{"formula": "Au4In7Pd", "sg": "P-43m", "xc": "PET-OMAD-S (machine-learned potential)", "atomic volume [Å^3/atom]": 22.4}
{"formula": "Ni2InAuSn2 intermetallic", "sg": "P-4m2", "xc": "PBEsol", "density of states within about 0.2 eV of the Fermi energy [states/eV per atom]": 0.477}
{"formula": "zirconium hafnium nickel germanide ZrHfNi2Ge4", "sg": "P4mm", "xc": "MACE-MPA-0 (machine-learned potential)", "min. optical phonon freq. at Γ (imag. as negative) [cm^-1]": 88.14}
{"formula": "VRhGa intermetallic", "sg": "I4mm", "xc": "PBEsol", "ΔH_f [eV atom⁻¹]": -0.45}
{"formula": "Al2PAs", "sg": "P3m1", "case": "on the lattice of Ga2PAs", "xc": "r²SCAN", "theoretical band-gap energy [eV]": 1.97}
{"formula": "AgCu intermetallic", "sg": "Pm-3m", "xc": "WC", "ΔH_f [eV atom⁻¹]": 0.12}
{"formula": "ZrZn2Si", "sg": "P4/mmm", "case": "on the lattice of TiZn2Si", "xc": "PBEsol", "resistivity–mean free path product in the basal plane [10⁻¹⁶ Ω m²]": 12.02, "ρλ product along [001] [10⁻¹⁶ Ω m²]": 16.94}
{"formula": "Ag2AlGaS4", "sg": "I-4", "xc": "r²SCAN", "atomic volume [Å^3/atom]": 21.4}